At the MACE-MPA-0 (machine-learned potential) level, rhombohedral Al$_{2}$In$_{3}$As$_{4}$Sb (space group No. 160) shows a formation enthalpy of -0.24 eV atom⁻¹.
Experiment gives ZnSe (F-43m) a formation enthalpy of -163 kJ/mol, or -0.8447 eV/atom (298 K). At the MACE-MPA-0 (machine-learned potential) level, wurtzite zinc selenide shows a formation enthalpy of -0.73 eV atom⁻¹.
According to PET-OMAD-S (machine-learned potential), tetragonal ScSnSbS$_{4}$ (space group No. 119) has a formation enthalpy of -0.84 eV atom⁻¹.
At the LDA level, tetragonal SnZrSr$_{2}$O$_{6}$ (space group No. 87) (remark: doubtful: it includes the strain energy of another functional's geometry) shows a formation enthalpy of -3.20 eV atom⁻¹.